compound & case & method & remark & lower limit of the base-10 logarithm of the rate of uptake on TiN(100) relative to that on Si$_3$N$_4$ at 250 °C & lower limit of the base-10 logarithm of the rate of uptake on TiN(100) relative to that on Si$_3$N$_4$ at 400 °C & lower limit of the base-10 logarithm of the rate of uptake on TiN(100) relative to that on Si$_3$N$_4$ at 550 °C & upper limit of the base-10 logarithm of the uptake rate on TiN(100) relative to Si$_3$N$_4$ at 250 °C & upper limit of the base-10 logarithm of the uptake rate on TiN(100) relative to Si$_3$N$_4$ at 400 °C & upper limit of the base-10 logarithm of the uptake rate on TiN(100) relative to Si$_3$N$_4$ at 550 °C \\
\hline
clean TiN(100) vs. amorphous Si$_3$N$_4$ (4.3 NH$_2$/nm², 4.3 NH/nm²) & initial uptake of SiH2I2 after the inhibitor aniline (100 Pa; a layer with a one-molecule gap in each cell wherever it stays), precursor pressure of 10 Pa & transition-state theory on r2SCAN+rVV10 (no better than guessing on published processes) & this method missed its lab check on sticking probabilities; first steps on ideal surfaces, not a film's selectivity; one patch of a glass that a learned potential made; the limits are for a further step that takes 1 s or no time; the slab has a lower form; this approach missed its lab check on selectivity; uptake on TiN(100) may be too high & -9.2 & -9.6 & -9.8 & 0.2 & 0.6 & 1.0 \\